Compound & Symmetry & Case & Theory & Remark & Result \\
\hline
Heusler FeCo2In & Fm-3m & - & r²SCAN & - & mean density of states in a window of roughly ±0.2 eV centred on E$_F$ 0.673 states/eV per atom; average Fermi velocity 3.611 10⁵ m/s; spin polarization near the Fermi level -49.22 %; Voigt–Reuss–Hill shear modulus 73.84 GPa; isotropic Young's modulus in the Voigt–Reuss–Hill (VRH) scheme 192.3 GPa; c$_{11}$ 220.6 GPa \\
AlC$_2$GeMo$_4$ & P$\bar{6}$m2, no. 187 & biaxially strained by +2.4% in the (10$\bar{1}$0) plane, cell otherwise fixed & r²SCAN & - & mean density of states in a window of roughly ±0.2 eV centred on E$_F$ 0.587 states/eV per atom; ΔE vs. the undeformed cell 22.78 meV per atom; average in-plane stress (σ$_{xx}$ + σ$_{yy}$)/2 (tensile > 0) 10.67 GPa \\
Co$_3$CuNi$_3$ & Cm, no. 8 & - & GAM & - & mean density of states in a window of roughly ±0.2 eV centred on E$_F$ 1.109 states/eV per atom; spin polarization near the Fermi level -75.01 %; largest local magnetic moment (spin contribution) 1.858 μ_B \\
PrVOSe2 & C2/m & -1% biaxial strain in the (001) plane & r²SCAN & - & mean density of states in a window of roughly ±0.2 eV centred on E$_F$ 0.255 states/eV per atom; spin polarization near the Fermi level 88.10 %; largest local magnetic moment (spin contribution) 1.898 μ_B \\
FeIrTa$_2$V$_4$ & Pm, no. 6 & +0.5% axial strain in the [010] direction & HSE & - & mean density of states in a window of roughly ±0.2 eV centred on E$_F$ 0.421 states/eV per atom \\
BPt$_2$ & Pnnm, no. 58 & P = 4 GPa & LDA & - & mean density of states in a window of roughly ±0.2 eV centred on E$_F$ 0.248 states/eV per atom \\
B$_2$Ga$_2$N$_3$Sb & P3m1, no. 156 & constrained to the Ga$_2$B$_2$N$_3$As lattice & vdW-DF-cx & - & mean density of states in a window of roughly ±0.2 eV centred on E$_F$ 0.185 states/eV per atom \\
TiZnAl & P63/mmc & +2% uniaxial strain along [1-100], other dimensions held & HSE & doubtful & mean density of states in a window of roughly ±0.2 eV centred on E$_F$ 0.206 states/eV per atom \\
CaCoGe & P4/nmm, no. 129 & - & LAK & - & mean density of states in a window of roughly ±0.2 eV centred on E$_F$ 0.565 states/eV per atom \\
CuNa$_2$S$_4$Sb & Amm2, no. 38 & biaxially strained by +3% in the (001) plane, cell otherwise fixed & vdW-DF2 & doubtful & mean density of states in a window of roughly ±0.2 eV centred on E$_F$ 0.769 states/eV per atom \\
Re5Si & Cmmm & - & WC & - & mean density of states in a window of roughly ±0.2 eV centred on E$_F$ 1.018 states/eV per atom \\
C49 Si$_2$Zr & - & +2% isotropic strain within the (010) plane & MVS & - & mean density of states in a window of roughly ±0.2 eV centred on E$_F$ 0.210 states/eV per atom \\